Computed values

## Co<sub>2</sub>Ni<sub>6</sub>Pd<sub>3</sub>Pt in Pmm2, No. 25
MACE-MPA-0 (machine-learned potential) results
formation energy: 0.0 eV/atom

## AsGaInN in Pmm2, No. 25
GGA-PBE results
formation energy: 0.0 eV/atom

## Co<sub>6</sub>Ge<sub>6</sub>Ho in P6/mmm, No. 191
GGA-PBE results
formation energy: -0.3 eV/atom

## BrNbSb in P3m1, No. 156
PBE+D3(BJ) results
formation energy: -0.4 eV/atom

## O<sub>4</sub>SiZr in Cmmm, No. 65
GGA-PBEsol results
formation energy: -2.9 eV/atom
experimental value: O4SiZr (zircon, I41/amd): formation enthalpy -3.5125 eV/atom

## In<sub>3</sub>N<sub>6</sub>ScY<sub>2</sub> in C2, No. 5
DFT-LDA results
remark: doubtful: it includes the strain energy of another functional's geometry
formation energy: -1.1 eV/atom

## antiperovskite CCo<sub>3</sub>Zn
SevenNet-l3i5 (machine-learned potential) results
formation energy: -0.1 eV/atom

## Ge8Se7Te in C2/m
rev-vdW-DF2 results
remark: doubtful: it includes the strain energy of another functional's geometry
formation energy: -0.3 eV/atom

## O<sub>2</sub>Sc<sub>2</sub>Te in I4/mmm, No. 139
r²SCAN results
formation energy: -3.0 eV/atom

## O<sub>6</sub>SnSr<sub>2</sub>Zr in P4/mbm, No. 127
GGA-PBEsol results
formation energy: -2.9 eV/atom

## CsF<sub>6</sub>RbSn in P3m1, No. 156
PET-MAD-S 1.6 (machine-learned potential) results
formation energy: -3.0 eV/atom

## CsSbSe<sub>2</sub> in P2/c, No. 13
GGA-PBE results
formation energy: -0.7 eV/atom

## VRuSi in F-43m
r²SCAN results
formation energy: -0.3 eV/atom

## ScTaMnCo in P4mm
PET-OMat-S (machine-learned potential) results
formation energy: -0.2 eV/atom

## Mn<sub>2</sub>Na<sub>11</sub>O<sub>9</sub>Tl<sub>3</sub> in P3, No. 143
PBE+U results
formation energy: -1.4 eV/atom

## CdI<sub>4</sub>Sn in C2/m, No. 12
optB88-vdW results
remark: doubtful: it includes the strain energy of another functional's geometry
formation energy: -0.9 eV/atom

## Se<sub>3</sub>TeW<sub>2</sub> in Imm2, No. 44, Imm2 ordering, 36% unlike pairs
optB88-vdW results
formation energy: -0.4 eV/atom

## GeRuSi<sub>3</sub>W in P4mm, No. 99
SCAN results
remark: doubtful: it includes the strain energy of another functional's geometry
formation energy: -0.2 eV/atom

## C<sub>5</sub>Ge<sub>3</sub>Si<sub>6</sub>Sn<sub>2</sub> in P3m1, No. 156
DFT-LDA results
remark: doubtful: it includes the strain energy of another functional's geometry
formation energy: 0.3 eV/atom

## Sr2YVO6 in Fm-3m
TPSS results
remark: doubtful: it includes the strain energy of another functional's geometry
formation energy: -3.0 eV/atom

## Tl2PbSe3 in C2/m
DFT-LDA results
remark: doubtful: it includes the strain energy of another functional's geometry
formation energy: -0.3 eV/atom

## CuPt-ordered In2AsSb in R3m
PBE+D2 results
formation energy: 0.1 eV/atom

## O<sub>5</sub>TiW in Cc, No. 9
WC results
remark: doubtful: it includes the strain energy of another functional's geometry
formation energy: -2.5 eV/atom

## AlGaPSb in P3m1, No. 156
PET-MAD-S 1.6 (machine-learned potential) results
formation energy: -0.3 eV/atom